First-principles data

formula & space group & system & functional & remark & harmonic vibrational frequency shift on substituting ¹³C for both ¹²C atoms of the defect [cm⁻¹] \\
\hline
bixbyite In2O3 & Ia-3 & C on O's site next to C on O's site, charge +4, C1 symmetry, local vibrational mode: the highest of 6 found about its light atoms, shared by the defect's C and C & DFT (r2SCAN) & its lab check passed, but had no case like this; further local modes may be missing & -53.5 \\